Relaxed structures from a DFT study of H at the Σ5 (210)[001] symmetric tilt grain boundary in fcc Al

They can include metastable forms and reference structures, such as a clean host or a free molecule. Learned potentials proposed many of the starting structures, and made any amorphous part.

A periodic cell (Al160H), relaxed in r2SCAN with the first 25 atoms held:
161
Lattice="9.9866 4.4662 0 0 8.9323 0 0 0 29.5646" pbc="T T T"
Al 1.997 0.936 0
Al 0 5.402 0
Al 3.995 5.402 0
Al 7.989 5.402 0
Al 5.992 9.868 0
Al 1.997 3.582 1.27
Al 5.992 3.583 1.27
Al 0 8.049 1.27
Al 3.995 8.049 1.27
Al 7.989 8.049 1.27
Al 0 1.785 1.966
Al 1.997 6.252 1.966
Al 5.992 6.252 1.966
Al 3.995 10.718 1.966
Al 7.989 10.718 1.966
Al 0 1.785 27.598
Al 1.997 6.252 27.598
Al 5.992 6.252 27.598
Al 3.995 10.718 27.598
Al 7.989 10.718 27.598
Al 1.997 3.582 28.295
Al 5.992 3.583 28.295
Al 0 8.049 28.295
Al 3.995 8.049 28.295
Al 7.989 8.049 28.295
Al 0.002 4.487 2.901
Al 3.998 4.487 2.899
Al 7.994 4.488 2.9
Al 2.001 8.954 2.903
Al 5.996 8.955 2.901
Al 2.001 2.667 3.844
Al 0.003 7.136 3.844
Al 3.999 7.135 3.842
Al 7.994 7.134 3.843
Al 5.996 11.6 3.843
Al 0.005 0.897 4.7
Al 2 5.364 4.695
Al 5.997 5.363 4.698
Al 3.999 9.829 4.699
Al 7.995 9.827 4.699
Al 0.009 3.575 5.597
Al 4.004 3.576 5.596
Al 2.006 8.042 5.6
Al 6.002 8.041 5.596
Al 7.999 12.507 5.598
Al 2.01 1.775 6.493
Al 0.012 6.242 6.495
Al 4.007 6.244 6.492
Al 8.002 6.243 6.493
Al 6.005 10.707 6.491
Al 2.01 4.456 7.382
Al 6.01 4.456 7.388
Al 0.015 8.923 7.393
Al 4.01 8.92 7.39
Al 8.007 8.919 7.39
Al 0.017 2.666 8.287
Al 4.019 2.665 8.275
Al 2.014 7.133 8.284
Al 6.013 7.136 8.288
Al 8.008 11.599 8.283
Al 0.019 5.334 9.179
Al 4.023 5.338 9.173
Al 8.011 5.335 9.187
Al 2.018 9.8 9.183
Al 6.019 9.798 9.177
Al 2.027 3.555 10.046
Al 6.023 3.551 10.071
Al 0.021 8.013 10.083
Al 4.021 8.012 10.084
Al 8.024 8.011 10.094
Al 2.019 6.242 10.932
Al 6.021 6.247 10.941
Al 4.036 10.704 10.919
Al 8.011 10.704 10.934
Al 0.028 1.774 10.956
Al 0.023 4.431 11.884
Al 4.032 4.436 11.857
Al 8.007 4.414 11.88
Al 2.018 8.885 11.879
Al 6.016 8.885 11.883
Al 2.072 2.674 12.717
Al 0.01 7.118 12.815
Al 4.013 7.121 12.824
Al 8.021 7.121 12.845
Al 6.006 11.589 12.81
Al 0.025 0.839 13.53
Al 2.023 5.331 13.506
Al 6.016 5.326 13.517
Al 4.02 9.79 13.51
Al 7.994 9.804 13.518
H 1.12 2.32 14.165
Al 4.029 3.515 14.788
Al 1.996 7.966 14.787
Al 5.991 7.978 14.794
Al 9.931 8.07 14.843
Al 7.984 12.438 14.789
Al 1.978 5.314 16.057
Al 5.977 5.337 16.064
Al 9.944 5.313 16.085
Al 3.965 9.812 16.058
Al 7.954 9.816 16.072
Al 1.982 2.663 16.808
Al 3.98 7.133 16.754
Al 7.975 7.139 16.769
Al 5.974 11.602 16.772
Al 9.975 11.589 16.768
Al 3.98 4.439 17.705
Al 7.968 4.433 17.712
Al 1.982 8.893 17.701
Al 5.968 8.902 17.7
Al 9.964 8.904 17.71
Al 3.981 1.784 18.641
Al 1.982 6.249 18.634
Al 5.976 6.253 18.639
Al 9.969 6.251 18.649
Al 7.975 10.72 18.644
Al 1.986 3.557 19.506
Al 5.974 3.556 19.501
Al 3.982 8.02 19.497
Al 7.974 8.023 19.5
Al 9.975 12.487 19.502
Al 3.983 5.343 20.391
Al 7.977 5.341 20.395
Al 1.988 9.806 20.393
Al 5.982 9.806 20.392
Al 9.977 9.807 20.395
Al 3.983 2.672 21.289
Al 1.987 7.138 21.286
Al 5.981 7.138 21.287
Al 9.975 7.138 21.29
Al 7.978 11.605 21.291
Al 1.989 4.457 22.186
Al 5.981 4.459 22.186
Al 3.985 8.924 22.181
Al 7.979 8.923 22.183
Al 9.977 13.389 22.186
Al 1.988 1.776 23.079
Al 3.985 6.243 23.078
Al 7.979 6.242 23.079
Al 5.981 10.709 23.079
Al 9.976 10.708 23.081
Al 3.985 3.574 23.975
Al 7.979 3.575 23.975
Al 1.987 8.04 23.974
Al 5.982 8.041 23.974
Al 9.977 8.04 23.976
Al 1.989 5.36 24.869
Al 5.985 5.36 24.869
Al 9.979 5.359 24.869
Al 3.986 9.825 24.869
Al 7.981 9.826 24.868
Al 1.993 2.663 25.726
Al 3.991 7.129 25.725
Al 7.985 7.13 25.725
Al 5.988 11.595 25.725
Al 9.983 11.595 25.726
Al 3.992 4.484 26.662
Al 7.986 4.482 26.662
Al 1.995 8.949 26.663
Al 5.988 8.948 26.662
Al 9.984 8.949 26.663

A periodic cell (Al160H), relaxed in r2SCAN with the first 25 atoms held:
161
Lattice="9.9866 4.4662 0 0 8.9323 0 0 0 29.5646" pbc="T T T"
Al 1.997 0.936 0
Al 0 5.402 0
Al 3.995 5.402 0
Al 7.989 5.402 0
Al 5.992 9.868 0
Al 1.997 3.582 1.27
Al 5.992 3.583 1.27
Al 0 8.049 1.27
Al 3.995 8.049 1.27
Al 7.989 8.049 1.27
Al 0 1.785 1.966
Al 1.997 6.252 1.966
Al 5.992 6.252 1.966
Al 3.995 10.718 1.966
Al 7.989 10.718 1.966
Al 0 1.785 27.598
Al 1.997 6.252 27.598
Al 5.992 6.252 27.598
Al 3.995 10.718 27.598
Al 7.989 10.718 27.598
Al 1.997 3.582 28.295
Al 5.992 3.583 28.295
Al 0 8.049 28.295
Al 3.995 8.049 28.295
Al 7.989 8.049 28.295
Al 0 4.487 2.903
Al 3.995 4.487 2.903
Al 7.991 4.487 2.902
Al 1.999 8.953 2.903
Al 5.993 8.954 2.905
Al 1.995 2.666 3.846
Al 3.993 7.134 3.846
Al 7.989 7.133 3.845
Al 5.992 11.6 3.845
Al 9.984 11.6 3.846
Al 1.994 5.361 4.702
Al 5.991 5.361 4.7
Al 9.985 5.361 4.701
Al 3.993 9.827 4.702
Al 7.988 9.828 4.702
Al 0.001 3.572 5.601
Al 3.994 3.573 5.601
Al 7.991 3.573 5.601
Al 1.998 8.04 5.601
Al 5.993 8.04 5.601
Al 1.998 1.772 6.498
Al 0.003 6.238 6.499
Al 3.997 6.24 6.498
Al 7.992 6.241 6.496
Al 5.994 10.707 6.496
Al 1.999 4.45 7.396
Al 5.995 4.453 7.39
Al 0.004 8.918 7.393
Al 3.997 8.918 7.395
Al 7.993 8.919 7.393
Al 0.005 2.662 8.29
Al 3.998 2.661 8.288
Al 2.002 7.13 8.289
Al 5.997 7.133 8.291
Al 7.996 11.598 8.288
Al 0.007 5.328 9.187
Al 4.002 5.33 9.185
Al 7.997 5.333 9.185
Al 2.002 9.796 9.191
Al 5.998 9.796 9.184
Al 2.007 3.543 10.086
Al 5.997 3.543 10.075
Al 0.011 8.01 10.084
Al 4.001 8.009 10.089
Al 8.005 8.009 10.088
Al 2.005 6.239 10.94
Al 5.997 6.238 10.94
Al 4 10.705 10.943
Al 8.001 10.702 10.935
Al 0.013 1.774 10.952
Al 0.016 4.411 11.901
Al 3.997 4.415 11.886
Al 7.985 4.418 11.865
Al 2.002 8.893 11.9
Al 6.001 8.885 11.875
Al 4.006 7.124 12.824
Al 8 7.123 12.821
Al 6.004 11.588 12.803
Al 9.986 11.576 12.809
Al 2.008 2.654 12.851
Al 6.007 5.325 13.514
Al 9.952 5.276 13.511
Al 2.012 5.355 13.513
Al 4.021 9.787 13.515
Al 7.988 9.794 13.513
H 1.624 2.677 14.777
Al 4.071 3.534 14.786
Al 2.003 7.991 14.785
Al 6.011 7.974 14.788
Al 9.958 8.014 14.794
Al 7.974 12.425 14.79
Al 5.995 5.346 16.061
Al 9.941 5.3 16.061
Al 1.997 5.372 16.063
Al 4.013 9.805 16.061
Al 7.974 9.814 16.063
Al 1.997 2.676 16.73
Al 4.002 7.143 16.757
Al 7.995 7.144 16.765
Al 6.001 11.609 16.778
Al 9.983 11.6 16.771
Al 0.008 4.435 17.68
Al 3.99 4.439 17.689
Al 7.98 4.443 17.712
Al 1.997 8.919 17.679
Al 5.995 8.908 17.705
Al 0.008 1.796 18.623
Al 3.993 1.794 18.632
Al 1.998 6.262 18.634
Al 5.989 6.258 18.636
Al 7.995 10.723 18.639
Al 2 3.564 19.49
Al 5.989 3.562 19.501
Al 0.005 8.03 19.493
Al 3.993 8.028 19.489
Al 7.997 8.027 19.491
Al 0.004 5.347 20.385
Al 3.997 5.348 20.387
Al 7.994 5.349 20.388
Al 2.001 9.813 20.38
Al 5.994 9.812 20.388
Al 0.003 2.676 21.281
Al 3.994 2.675 21.283
Al 1.999 7.144 21.282
Al 5.992 7.145 21.28
Al 7.992 11.611 21.283
Al 1.999 4.46 22.177
Al 5.992 4.464 22.181
Al 0.001 8.927 22.179
Al 3.994 8.927 22.177
Al 7.991 8.927 22.177
Al 1.996 1.779 23.073
Al 3.994 6.244 23.073
Al 7.988 6.246 23.075
Al 5.99 10.712 23.075
Al 9.986 10.711 23.074
Al 3.989 3.576 23.969
Al 7.988 3.577 23.971
Al 1.994 8.042 23.97
Al 5.989 8.043 23.97
Al 9.983 8.043 23.97
Al 1.995 5.361 24.865
Al 5.99 5.363 24.866
Al 9.985 5.362 24.866
Al 3.991 9.827 24.865
Al 7.987 9.829 24.865
Al 1.997 2.665 25.723
Al 0.001 7.131 25.723
Al 3.994 7.13 25.723
Al 7.99 7.131 25.723
Al 5.99 11.597 25.723
Al 3.993 4.484 26.66
Al 7.988 4.484 26.661
Al 1.996 8.949 26.661
Al 5.99 8.95 26.659
Al 9.985 8.95 26.662

A periodic cell (Al160H), relaxed in r2SCAN with the first 25 atoms held:
161
Lattice="9.9866 4.4662 0 0 8.9323 0 0 0 29.5646" pbc="T T T"
Al 1.997 0.936 0
Al 0 5.402 0
Al 3.995 5.402 0
Al 7.989 5.402 0
Al 5.992 9.868 0
Al 1.997 3.582 1.27
Al 5.992 3.583 1.27
Al 0 8.049 1.27
Al 3.995 8.049 1.27
Al 7.989 8.049 1.27
Al 0 1.785 1.966
Al 1.997 6.252 1.966
Al 5.992 6.252 1.966
Al 3.995 10.718 1.966
Al 7.989 10.718 1.966
Al 0 1.785 27.598
Al 1.997 6.252 27.598
Al 5.992 6.252 27.598
Al 3.995 10.718 27.598
Al 7.989 10.718 27.598
Al 1.997 3.582 28.295
Al 5.992 3.583 28.295
Al 0 8.049 28.295
Al 3.995 8.049 28.295
Al 7.989 8.049 28.295
Al 0 4.487 2.9
Al 3.995 4.486 2.901
Al 7.99 4.487 2.9
Al 2 8.954 2.9
Al 5.993 8.953 2.901
Al 1.996 2.666 3.843
Al 3.992 7.131 3.844
Al 7.988 7.133 3.843
Al 5.99 11.599 3.841
Al 9.986 11.597 3.842
Al 1.994 5.36 4.698
Al 5.989 5.36 4.696
Al 9.984 5.36 4.697
Al 3.991 9.826 4.699
Al 7.987 9.826 4.698
Al -0.001 3.572 5.596
Al 3.994 3.573 5.596
Al 7.988 3.572 5.595
Al 1.996 8.039 5.596
Al 5.992 8.039 5.596
Al 1.999 1.771 6.492
Al 0.001 6.237 6.493
Al 3.995 6.239 6.493
Al 7.99 6.238 6.492
Al 5.993 10.704 6.49
Al 1.999 4.45 7.389
Al 5.991 4.45 7.385
Al 0.001 8.916 7.389
Al 3.996 8.915 7.387
Al 7.991 8.914 7.388
Al 0.003 2.661 8.282
Al 3.995 2.662 8.281
Al 1.997 7.127 8.283
Al 5.995 7.126 8.282
Al 7.989 11.593 8.282
Al 0.001 5.325 9.179
Al 3.997 5.326 9.179
Al 7.991 5.327 9.181
Al 2.002 9.793 9.178
Al 5.997 9.794 9.169
Al 2 3.536 10.077
Al 5.998 3.542 10.072
Al 0.004 8.006 10.081
Al 3.998 8.003 10.077
Al 7.993 8.004 10.077
Al -0.001 1.768 10.934
Al 1.997 6.225 10.933
Al 5.994 6.235 10.94
Al 4.006 10.701 10.922
Al 7.995 10.7 10.93
Al 3.995 4.414 11.875
Al 7.987 4.42 11.88
Al 2.001 8.876 11.868
Al 6.003 8.881 11.852
Al 9.978 8.871 11.875
Al 1.998 2.64 12.8
Al 3.976 7.123 12.818
Al 7.98 7.117 12.827
Al 6.007 11.592 12.798
Al 9.976 11.569 12.803
Al 1.991 5.286 13.509
Al 5.981 5.324 13.516
Al 9.98 5.313 13.51
Al 4.04 9.81 13.492
Al 7.982 9.783 13.514
Al 0.002 3.493 14.784
Al 4.008 3.514 14.789
Al 1.896 7.837 14.774
Al 5.962 8.009 14.792
H 2.808 9.417 14.796
Al 7.991 12.442 14.787
Al 1.992 5.308 16.066
Al 9.978 5.336 16.064
Al 5.975 5.356 16.06
Al 4.043 9.842 16.084
Al 7.978 9.809 16.061
Al 2.002 2.665 16.779
Al 6.01 2.69 16.784
Al 7.985 7.143 16.753
Al 3.981 7.151 16.766
Al 9.983 11.595 16.773
Al 3.997 4.443 17.706
Al 7.99 4.45 17.698
Al 2.005 8.907 17.709
Al 6.008 8.912 17.73
Al 9.981 8.9 17.701
Al 1.997 6.251 18.64
Al 5.992 6.261 18.636
Al 9.984 6.26 18.639
Al 7.997 10.728 18.645
Al 4.006 1.799 18.654
Al 2 3.561 19.5
Al 5.999 3.569 19.506
Al 0.003 8.03 19.495
Al 3.999 8.028 19.502
Al 7.993 8.027 19.5
Al 0.004 5.346 20.39
Al 3.999 5.348 20.394
Al 7.994 5.348 20.391
Al 2.003 9.812 20.392
Al 6.001 9.815 20.403
Al 0.005 2.676 21.288
Al 3.998 2.678 21.291
Al 1.999 7.145 21.288
Al 5.996 7.143 21.289
Al 7.993 11.613 21.289
Al 2 4.462 22.184
Al 5.993 4.463 22.186
Al 0.002 8.93 22.182
Al 3.996 8.929 22.185
Al 7.992 8.927 22.182
Al 1.998 1.78 23.079
Al 0 6.248 23.076
Al 3.994 6.249 23.078
Al 7.99 6.246 23.079
Al 5.992 10.714 23.082
Al 0 3.577 23.975
Al 3.994 3.578 23.976
Al 7.989 3.578 23.975
Al 1.995 8.045 23.975
Al 5.991 8.044 23.975
Al 0 0.895 24.868
Al 1.996 5.363 24.869
Al 5.992 5.362 24.87
Al 3.994 9.829 24.869
Al 7.989 9.829 24.869
Al 1.998 2.666 25.725
Al 0.002 7.133 25.726
Al 3.995 7.132 25.725
Al 7.991 7.131 25.725
Al 5.994 11.598 25.728
Al -0.001 4.484 26.663
Al 3.994 4.484 26.662
Al 7.99 4.484 26.664
Al 5.992 8.95 26.662
Al 1.997 8.95 26.663

A periodic cell (Al160H), relaxed in r2SCAN with the first 25 atoms held:
161
Lattice="9.9866 4.4662 0 0 8.9323 0 0 0 29.5646" pbc="T T T"
Al 1.997 0.936 0
Al 0 5.402 0
Al 3.995 5.402 0
Al 7.989 5.402 0
Al 5.992 9.868 0
Al 1.997 3.582 1.27
Al 5.992 3.583 1.27
Al 0 8.049 1.27
Al 3.995 8.049 1.27
Al 7.989 8.049 1.27
Al 0 1.785 1.966
Al 1.997 6.252 1.966
Al 5.992 6.252 1.966
Al 3.995 10.718 1.966
Al 7.989 10.718 1.966
Al 0 1.785 27.598
Al 1.997 6.252 27.598
Al 5.992 6.252 27.598
Al 3.995 10.718 27.598
Al 7.989 10.718 27.598
Al 1.997 3.582 28.295
Al 5.992 3.583 28.295
Al 0 8.049 28.295
Al 3.995 8.049 28.295
Al 7.989 8.049 28.295
Al 3.992 4.49 2.9
Al 7.986 4.489 2.901
Al 1.994 8.956 2.901
Al 5.989 8.955 2.9
Al 9.984 8.956 2.9
Al 1.987 2.67 3.844
Al 3.985 7.137 3.841
Al 7.981 7.136 3.844
Al 5.983 11.602 3.842
Al 9.977 11.604 3.841
Al 1.986 5.367 4.696
Al 5.98 5.365 4.697
Al 9.973 5.366 4.7
Al 3.982 9.833 4.697
Al 7.977 9.831 4.697
Al 3.982 3.579 5.596
Al 7.976 3.58 5.597
Al 1.984 8.046 5.596
Al 5.979 8.044 5.595
Al 9.974 8.046 5.598
Al 1.982 1.781 6.495
Al 3.98 6.247 6.492
Al 7.976 6.248 6.495
Al 5.978 10.711 6.492
Al 9.972 10.716 6.487
Al 1.982 4.46 7.384
Al 5.976 4.46 7.383
Al 9.97 4.462 7.392
Al 3.979 8.927 7.391
Al 7.973 8.926 7.388
Al 3.978 2.671 8.28
Al 1.979 7.143 8.282
Al 5.974 7.14 8.283
Al 9.967 7.141 8.29
Al 7.972 11.609 8.281
Al 3.973 5.339 9.174
Al 7.971 5.34 9.188
Al 1.974 9.807 9.184
Al 5.976 9.806 9.181
Al 9.97 9.816 9.162
Al 1.983 3.555 10.066
Al 5.969 3.553 10.067
Al 3.976 8.023 10.079
Al 7.969 8.022 10.086
Al 9.965 12.488 10.088
Al 3.966 1.781 10.935
Al 5.956 6.237 10.924
Al 1.985 6.26 10.93
Al 7.965 10.713 10.931
Al 9.96 6.26 10.956
Al 9.977 8.935 11.82
Al 3.953 4.434 11.872
Al 7.954 4.414 11.881
Al 1.967 8.898 11.887
Al 5.961 8.896 11.869
Al 1.969 2.667 12.809
Al 5.925 2.69 12.791
Al 3.968 7.13 12.82
Al 7.913 7.094 12.784
Al 9.959 11.59 12.829
Al 1.971 5.327 13.521
Al 5.95 5.329 13.514
Al 9.957 5.329 13.524
H 9.073 8.409 13.481
Al 3.972 9.795 13.517
Al 7.879 9.896 13.513
Al 3.987 3.499 14.801
Al 2.004 7.967 14.792
Al 6.017 7.978 14.772
Al 7.984 12.466 14.796
Al 0.19 3.424 14.942
Al 0.043 0.84 16.077
Al 2.037 5.323 16.075
Al 6.013 5.328 16.061
Al 4.023 9.781 16.064
Al 8.015 9.789 16.06
Al 8.027 7.122 16.748
Al 2.062 2.637 16.835
Al 0.026 7.115 16.764
Al 4.024 7.125 16.765
Al 6.014 11.589 16.762
Al 0.032 4.429 17.713
Al 4.03 4.429 17.712
Al 8.016 4.427 17.698
Al 2.031 8.88 17.715
Al 6.025 8.889 17.697
Al 0.023 1.774 18.646
Al 2.023 6.24 18.643
Al 6.02 6.246 18.636
Al 4.034 10.703 18.649
Al 8.014 10.71 18.634
Al 2.026 3.548 19.514
Al 6.022 3.547 19.497
Al 0.024 8.013 19.497
Al 4.023 8.012 19.501
Al 8.017 8.014 19.494
Al 0.023 5.335 20.396
Al 4.022 5.333 20.393
Al 8.013 5.333 20.392
Al 2.023 9.798 20.396
Al 6.023 9.797 20.392
Al 0.02 2.664 21.29
Al 4.019 2.665 21.29
Al 2.019 7.131 21.289
Al 6.014 7.131 21.288
Al 8.011 11.598 21.288
Al 2.015 4.452 22.189
Al 6.01 4.452 22.184
Al 0.017 8.917 22.184
Al 4.014 8.917 22.184
Al 8.008 8.916 22.183
Al 2.011 1.771 23.081
Al 0.013 6.237 23.08
Al 4.01 6.239 23.08
Al 8.004 6.237 23.079
Al 6.007 10.702 23.079
Al 0.01 3.569 23.975
Al 4.004 3.57 23.976
Al 2.007 8.036 23.975
Al 6.002 8.036 23.975
Al 7.999 12.502 23.974
Al 0.007 0.89 24.869
Al 2.004 5.356 24.871
Al 6 5.356 24.868
Al 4.003 9.822 24.869
Al 7.998 9.822 24.868
Al 2.004 2.66 25.726
Al 0.007 7.127 25.726
Al 4.003 7.127 25.725
Al 7.996 7.127 25.726
Al 6 11.592 25.726
Al 0.002 4.481 26.663
Al 3.997 4.481 26.663
Al 7.991 4.481 26.663
Al 2 8.948 26.662
Al 5.994 8.947 26.662

A periodic cell (Al159H), relaxed in r2SCAN with the first 25 atoms held:
160
Lattice="9.9866 4.4662 0 0 8.9323 0 0 0 29.5646" pbc="T T T"
Al 1.997 0.936 0
Al 0 5.402 0
Al 3.995 5.402 0
Al 7.989 5.402 0
Al 5.992 9.868 0
Al 1.997 3.582 1.27
Al 5.992 3.583 1.27
Al 0 8.049 1.27
Al 3.995 8.049 1.27
Al 7.989 8.049 1.27
Al 0 1.785 1.966
Al 1.997 6.252 1.966
Al 5.992 6.252 1.966
Al 3.995 10.718 1.966
Al 7.989 10.718 1.966
Al 0 1.785 27.598
Al 1.997 6.252 27.598
Al 5.992 6.252 27.598
Al 3.995 10.718 27.598
Al 7.989 10.718 27.598
Al 1.997 3.582 28.295
Al 5.992 3.583 28.295
Al 0 8.049 28.295
Al 3.995 8.049 28.295
Al 7.989 8.049 28.295
Al 0 4.483 2.915
Al 3.994 4.486 2.91
Al 7.99 4.485 2.913
Al 5.991 8.948 2.913
Al 1.997 8.953 2.91
Al 1.993 2.665 3.855
Al 3.989 7.131 3.854
Al 7.987 7.131 3.856
Al 5.989 11.597 3.854
Al 9.983 11.597 3.854
Al 1.991 5.36 4.713
Al 5.987 5.36 4.716
Al 9.983 5.359 4.715
Al 3.987 9.825 4.715
Al 7.987 9.824 4.712
Al 3.99 3.573 5.615
Al 1.993 8.038 5.613
Al 5.986 8.035 5.612
Al 9.985 8.032 5.622
Al 7.987 12.503 5.615
Al 1.99 1.771 6.521
Al 3.988 6.234 6.516
Al 7.99 6.237 6.517
Al 5.989 10.703 6.515
Al 9.984 10.704 6.515
Al 1.989 4.444 7.416
Al 5.992 4.449 7.418
Al 3.984 8.913 7.423
Al 7.99 8.909 7.415
Al 9.984 13.38 7.418
Al 0 2.65 8.345
Al 3.99 2.66 8.313
Al 1.993 7.128 8.311
Al 5.985 7.129 8.309
Al 7.99 11.595 8.309
Al 0 5.328 9.205
Al 3.988 5.323 9.212
Al 7.998 5.327 9.21
Al 1.983 9.794 9.227
Al 5.989 9.791 9.215
Al 1.984 3.534 10.132
Al 6.004 3.545 10.122
Al 3.974 8.017 10.123
Al 7.996 8.002 10.118
Al 9.985 12.474 10.129
Al 5.985 6.234 10.943
Al 1.991 6.243 10.965
Al 3.99 10.699 10.956
Al 7.994 10.701 10.956
Al 9.978 6.206 11.076
Al 3.978 4.382 11.901
Al 8.025 4.432 11.93
Al 5.999 8.856 11.897
Al 9.982 8.891 11.917
Al 1.933 8.9 11.984
Al 4 7.112 12.816
Al 5.993 11.582 12.826
Al 1.915 2.599 12.926
Al 0.006 7.14 12.879
Al 8.032 7.087 12.872
Al 2.014 5.303 13.515
Al 5.978 5.325 13.504
Al 4 9.787 13.511
Al 7.972 9.783 13.519
H 8.968 4.951 14.428
Al 4.011 3.519 14.778
Al 2.059 7.953 14.775
Al 5.994 7.982 14.774
Al 9.981 8.128 14.816
Al 7.963 12.431 14.769
Al 0.039 0.942 15.72
Al 5.982 5.361 16.049
Al 4.016 9.822 16.05
Al 2.006 5.372 16.053
Al 7.976 9.827 16.058
Al 1.994 2.681 16.69
Al 0.006 7.191 16.695
Al 8.013 7.152 16.708
Al 5.996 2.693 16.753
Al 4.003 7.161 16.755
Al 8.038 4.476 17.617
Al 1.978 8.95 17.627
Al 0.009 4.47 17.671
Al 3.995 4.455 17.679
Al 6.001 8.912 17.687
Al 0.016 1.802 18.526
Al 4.001 1.812 18.613
Al 1.999 6.287 18.607
Al 6.006 6.272 18.614
Al 8.003 10.749 18.609
Al 0.01 8.051 19.45
Al 2.004 3.578 19.459
Al 6.01 3.583 19.46
Al 8.007 8.041 19.459
Al 3.993 8.051 19.465
Al 2.002 0.897 20.349
Al 8.01 5.363 20.343
Al 0.008 5.366 20.363
Al 4.001 5.364 20.361
Al 6.002 9.829 20.362
Al 0.007 2.685 21.235
Al 4.004 2.694 21.258
Al 2.002 7.16 21.262
Al 6 7.159 21.259
Al 7.998 11.629 21.257
Al 0.006 0.01 22.153
Al 2 4.472 22.155
Al 6.001 4.478 22.155
Al 3.998 8.942 22.156
Al 7.997 8.94 22.155
Al 1.999 1.791 23.053
Al 0.003 6.26 23.054
Al 3.997 6.258 23.058
Al 7.997 6.257 23.051
Al 5.997 10.725 23.056
Al 0.001 3.584 23.948
Al 3.997 3.585 23.955
Al 7.99 3.588 23.956
Al 1.996 8.053 23.956
Al 5.994 8.052 23.956
Al 0 0.903 24.852
Al 1.996 5.369 24.853
Al 5.997 5.369 24.852
Al 3.995 9.837 24.852
Al 7.989 9.836 24.852
Al 2 2.672 25.714
Al 0.001 7.138 25.715
Al 3.997 7.137 25.714
Al 7.993 7.138 25.713
Al 5.997 11.603 25.715
Al 0.001 4.485 26.651
Al 3.996 4.486 26.656
Al 7.989 4.487 26.655
Al 1.998 8.953 26.651
Al 5.993 8.952 26.652

A periodic cell (Al160H), relaxed in r2SCAN with the first 25 atoms held:
161
Lattice="9.9866 4.4662 0 0 8.9323 0 0 0 29.5646" pbc="T T T"
Al 1.997 0.936 0
Al 0 5.402 0
Al 3.995 5.402 0
Al 7.989 5.402 0
Al 5.992 9.868 0
Al 1.997 3.582 1.27
Al 5.992 3.583 1.27
Al 0 8.049 1.27
Al 3.995 8.049 1.27
Al 7.989 8.049 1.27
Al 0 1.785 1.966
Al 1.997 6.252 1.966
Al 5.992 6.252 1.966
Al 3.995 10.718 1.966
Al 7.989 10.718 1.966
Al 0 1.785 27.598
Al 1.997 6.252 27.598
Al 5.992 6.252 27.598
Al 3.995 10.718 27.598
Al 7.989 10.718 27.598
Al 1.997 3.582 28.295
Al 5.992 3.583 28.295
Al 0 8.049 28.295
Al 3.995 8.049 28.295
Al 7.989 8.049 28.295
Al -0.001 4.484 2.901
Al 3.995 4.485 2.9
Al 7.99 4.485 2.902
Al 1.997 8.951 2.904
Al 5.991 8.952 2.902
Al 1.993 2.663 3.844
Al 3.99 7.133 3.843
Al 7.986 7.13 3.843
Al 5.987 11.597 3.843
Al 9.983 11.597 3.844
Al 1.99 5.36 4.694
Al 5.986 5.357 4.699
Al 9.982 5.358 4.702
Al 3.988 9.824 4.7
Al 7.986 9.822 4.7
Al 3.991 3.569 5.593
Al 1.992 8.037 5.604
Al 5.988 8.036 5.601
Al 9.983 8.036 5.599
Al 7.986 12.501 5.598
Al 1.993 1.768 6.5
Al 3.991 6.239 6.493
Al 7.987 6.237 6.495
Al 5.991 10.696 6.492
Al 9.983 10.701 6.499
Al 5.986 4.444 7.383
Al 1.998 4.454 7.37
Al 3.987 8.914 7.394
Al 7.991 8.91 7.4
Al 9.982 13.377 7.399
Al 4.005 2.652 8.273
Al 1.99 7.124 8.293
Al 5.988 7.128 8.288
Al 9.986 7.119 8.293
Al 7.981 11.584 8.286
Al 4.002 5.337 9.172
Al 7.964 5.307 9.167
Al 1.99 9.792 9.202
Al 5.981 9.789 9.188
Al 9.984 9.779 9.194
Al 2.042 3.556 10.009
Al 5.976 3.533 10.079
Al 3.987 8.005 10.091
Al 7.999 7.997 10.089
Al 9.978 12.444 10.086
Al 1.986 6.221 10.948
Al 5.983 6.223 10.938
Al 9.922 6.159 10.913
Al 7.963 10.704 10.939
Al 3.974 10.702 10.967
H 1.054 3.045 11.523
Al 3.965 4.395 11.89
Al 7.959 4.4 11.881
Al 1.987 8.889 11.908
Al 5.994 8.867 11.863
Al 9.931 8.95 11.915
Al 3.986 7.09 12.81
Al 7.986 7.13 12.816
Al 5.972 11.584 12.818
Al 9.968 11.598 12.844
Al 2.076 2.604 13.074
Al 1.986 5.324 13.524
Al 5.99 5.32 13.516
Al 9.963 5.325 13.516
Al 4.054 9.721 13.53
Al 7.944 9.815 13.532
Al 4.069 3.532 14.842
Al 2.008 7.986 14.792
Al 6.009 7.974 14.798
Al 9.971 8.002 14.789
Al 7.985 12.456 14.797
Al 0.003 0.883 16.061
Al 2.006 5.36 16.067
Al 6.004 5.356 16.065
Al 4.01 9.817 16.071
Al 7.996 9.812 16.073
Al 2.008 2.684 16.736
Al 0.009 7.149 16.761
Al 4.007 7.149 16.767
Al 8.002 7.148 16.768
Al 6.008 11.611 16.778
Al 0.014 4.45 17.698
Al 8 4.45 17.701
Al 4.003 4.451 17.701
Al 2.007 8.921 17.694
Al 6.002 8.914 17.708
Al 0.013 1.804 18.632
Al 4.001 1.801 18.639
Al 2.006 6.271 18.637
Al 6 6.266 18.64
Al 8.002 10.733 18.641
Al 2.008 3.57 19.491
Al 6.001 3.57 19.498
Al 0.012 8.038 19.494
Al 4.003 8.036 19.497
Al 8.002 8.035 19.498
Al 0.012 5.354 20.389
Al 4.004 5.354 20.391
Al 8.001 5.355 20.389
Al 2.008 9.821 20.388
Al 6.002 9.819 20.392
Al 0.009 2.684 21.284
Al 4.002 2.683 21.285
Al 2.005 7.15 21.286
Al 6 7.15 21.287
Al 7.998 11.616 21.285
Al 2.003 4.466 22.179
Al 5.999 4.467 22.182
Al 0.006 8.934 22.181
Al 4 8.933 22.181
Al 7.996 8.933 22.181
Al 2.002 1.784 23.076
Al 0.004 6.25 23.076
Al 3.998 6.25 23.077
Al 7.994 6.251 23.077
Al 5.996 10.717 23.077
Al 0.002 3.58 23.973
Al 3.996 3.58 23.973
Al 7.991 3.58 23.973
Al 1.998 8.046 23.973
Al 5.993 8.046 23.973
Al 0.002 0.898 24.867
Al 1.999 5.364 24.867
Al 5.993 5.364 24.867
Al 3.995 9.83 24.867
Al 7.991 9.831 24.867
Al 2 2.667 25.724
Al 0.003 7.133 25.725
Al 3.997 7.133 25.725
Al 7.992 7.133 25.724
Al 5.994 11.6 25.725
Al 0 4.484 26.662
Al 3.995 4.485 26.662
Al 7.989 4.484 26.661
Al 1.997 8.951 26.662
Al 5.991 8.95 26.66
